C2H5N7O4 (P21/c, No. 14), at 1.5 GPa / r2SCAN+D3(BJ) / longest distance from N to its first shell of neighbours: 1.395 Å / change in volume: -5.988 %
In2SiSTe2 (P3m1, No. 156) / r2SCAN / volume: 27 Å³/atom
ilmenite-type manganese metagermanate (R-3, No. 148), (0001) biaxial strain, ε = -0.5% / rigid-ion Morse (force field) / energy relative to the unstrained cell: 0.710 meV/atom / mean in-plane stress, positive in tension: -2.172 GPa
YAu4Ag2 (I4/mmm, No. 139), (001) biaxial strain, ε = -1% / r2SCAN / volume: 19 Å³/atom
ordered Mg0.5Hg0.5S0.25Se0.75 (P3m1, No. 156) / r2SCAN / volume: 27 Å³/atom
selenium (Se) (R-3, No. 148), at 1.5 GPa / LDA (remark: doubtful) / hole mass (harmonic mean over directions): 1.495 m_e; vs observed: Se (trigonal, P3121) at ambient pressure: hole mass 1.4 m_e (density-of-states)
15R-silicon carbide, +0.75% [11-20]/[1-100] shear strain / PBEsol / hole mass (harmonic mean over directions): 0.751 m_e / energy relative to the unstrained cell: 0.347 meV/atom / shear stress: 1.433 GPa; vs observed: unstrained SiC (6H, P63mc): hole mass 1 m_e
monoclinic indium niobate, (001) biaxial strain, ε = -1% / DD-RSH-CAM / calculated smallest direct gap: 6.101 eV
BaMgSeSO8 (R3, No. 146) / HSE06 / calculated smallest direct gap: 6.527 eV
Cu2CrBr6 (R3, No. 146), in the unit cell of Cu2CrCl6 / rev-vdW-DF2 / density of states within about 0.2 eV of the Fermi level: 0.602 states/eV per atom / spin polarisation near the Fermi level: 54.51 % / largest spin moment on one atom: 2.771 μB
Mn2IrCo2PdGa2 (P-4m2, No. 115), (001) biaxial strain, ε = -1.2% / r2SCAN / lattice constant a: 4.160 Å / lattice constant c: 6.006 Å / density: 10.64 g/cm³ / mean distance to the nearest neighbour: 2.559 Å / shortest distance from Pd to its first shell of neighbours: 2.569 Å / longest distance from Pd to its first shell of neighbours: 2.578 Å
carbon disulfide (CS2) (P42/mnm, No. 136) / HSE06+D3 / volume: 31 Å³/atom